First-principles data

GeSi7 in Amm2 by LDA → calculated E_gap 0.44 eV
HgCdSTe in P-4m2, at the lattice parameters of HgZnSTe by HSE06 → calculated E_gap 0.67 eV